DFT results

With r²SCAN, we obtain for K₂ScRuO₆ [Fm3̄m, No. 225] a V/N of 12.6 A^3/atom.
With r²SCAN, we obtain for AlPd2Cu [Fm-3m] a heat of formation of -0.63 eV atom⁻¹.
With PBEsol, we obtain for Mn₅Ge [Cmmm, No. 65] (remark: doubtful) a heat of formation of -0.10 eV atom⁻¹.
With vdW-DF-C09, we obtain for NaIBr₆ [R3̄, No. 148] a bulk modulus B of 25 GPa.
Calculations on NbW₂Mo₃ [Amm2, No. 38] with WC yield a calculated band-gap energy of 0.00 eV.
With r²SCAN, we obtain for InGa3Al2N6 [P3m1] a me* of 0.23 m_0.
Calculations on Hg₄CdSe₂Te₃ [Imm2, No. 44] (+0.5% biaxial strain in the (010) plane) with LDA yield a calculated band-gap energy of 0.00 eV.
Calculations on Sc₂As₂STe₅ [R3m, No. 160] with r²SCAN (remark: doubtful) yield a me* of 0.34 m_0.
With PBEsol, we obtain for Sr₂YAgS₄ [P2/m, No. 10] a heat of formation of -1.72 eV atom⁻¹.
With r²SCAN, we obtain for Pd2Cd3 [P-3m1] a density ρ of 9.303 g/cm3, an avg. NN distance rNN of 2.741 Å, an a-axis lattice constant of 4.538 Å, a cell parameter along the c axis of 5.506 Å and an average first-shell bond length around the Cd site of 2.951 Å.
Calculations on Cu₂B₂STe₂Se [C2, No. 5] with PBEsol (remark: doubtful) yield a relative permittivity εr (electronic contribution, averaged over directions) of 11.22 and a long-wavelength refractive index n∞ averaged over polarisation directions of 3.350.
Calculations on YRhTe [F4̄3m, No. 216] with HSE06 yield a calculated band-gap energy of 0.86 eV.
Calculations on HgCd₄STe₄ [R3m, No. 160] (on the lattice of HgZn4STe4) with r²SCAN (remark: without LO-TO splitting) yield a highest optical phonon frequency at Γ of 316 1/cm.
With HSE12s, we obtain for Nb₅Mo₃ [P4/mmm, No. 123] (at 3 GPa) a DOS near EF (about ±0.2 eV) of 0.721 states/eV per atom.
With PBEsol, we obtain for BaAu₂O₂ [I4₁/amd, No. 141] a bulk modulus B of 70 GPa.
Calculations on TiTaCu₂ [P2/m, No. 10] with HSE06 (remark: without LO-TO splitting) yield a highest optical phonon frequency at Γ of 215 1/cm.
With PBEsol, we obtain for CsMg4P3 [P4/mmm] a minimum optical phonon frequency ω_min at the Γ point (imaginary modes negative) of 40.86 1/cm, a relative permittivity εr (electronic contribution, averaged over directions) of 6.786, an average lattice thermal conductivity at 300 K of 2.762 W m⁻¹ K⁻¹, a κL perpendicular to c at 300 K of 3.677 W m⁻¹ K⁻¹, a κph ∥ c at 300 K of 0.932 W m⁻¹ K⁻¹ and a directionally averaged lattice thermal conductivity at 300 K without isotope scattering of 2.810 W m⁻¹ K⁻¹.
Calculations on BaSrO₈ [C2, No. 5] with HSE06 yield a V/N of 13.4 A^3/atom.
With PET-MAD-S 1.6+D3(BJ) (machine-learned potential), we obtain for Mg2SeTe [P4/mmm] a Debye temperature (elastic) of 337.2 K.
With HSE06, we obtain for AlB2-type ScB₂ (+1.5% uniaxial strain along [0001]) a calculated band-gap energy of 0.00 eV. In experiments on unstrained ScB2 (P6/mmm), the band gap is 0 eV (a metal, no gap).
Calculations on TaW₃Mo₃Al [R3, No. 146] with optB86b-vdW yield a V/N of 15.9 A^3/atom.
Calculations on LaCdGa2Al [I-4m2] with LDA yield a heat of formation of -0.50 eV atom⁻¹.
With PBEsol, we obtain for TaSb₂ [Immm, No. 71] a heat of formation of 0.49 eV atom⁻¹.
Calculations on GaAl₂P₃ [Pmn2₁, No. 31] with r²SCAN yield a minimum optical phonon frequency ω_min at the Γ point (imaginary modes negative) of 86.57 1/cm, an average lattice thermal conductivity at 300 K of 41.25 W m⁻¹ K⁻¹ and a directionally averaged lattice thermal conductivity at 300 K without isotope scattering of 42.07 W m⁻¹ K⁻¹.
With PBEsol, we obtain for La₂Fe₂O₃S₂ [I4/mmm, No. 139] a net spin moment of 0.74 Bohr magnetons per atom.
Calculations on SnSi₂ [Imma, No. 74] (-0.75% biaxial strain in the (001) plane) with r²SCAN yield a longest Sn bond length in the first coordination shell of 2.753 Å and a relative change in the (001) interplanar spacing of 0.643 %.
With r²SCAN, we obtain for In₄NPAs₂ [P3m1, No. 156] (-1.5% biaxial strain in the (10-10) plane) (remark: without LO-TO splitting) a highest optical phonon frequency at Γ of 512 1/cm.
With r²SCAN, we obtain for ZrIrPtZn [I4̄m2, No. 119] a (ρλ)_ab of 33.35 10⁻¹⁶ Ω m² and a ρ0λ along c of 5.976 10⁻¹⁶ Ω m².
With PBEsol, we obtain for Ca₃AlN [Pm3̄m, No. 221] an electron-phonon resistivity at 300 K of 31.9 uOhm cm.
With LDA, we obtain for InGa₃P₃Sb [R3m, No. 160] (-0.5% biaxial strain in the (0001) plane) an energy difference ΔE with respect to the unstrained lattice of 0.561 meV per atom and an average in-plane stress (tensile positive) of -0.797 GPa.
Calculations on Sr6STeSe4 [C2/m] with r²SCAN yield a V/N of 31.4 A^3/atom.
Calculations on In₄NAs₃ [Pmm2, No. 25] with r2SCAN+D3(BJ) yield a DOS near EF (about ±0.2 eV) of 0.030 states/eV per atom.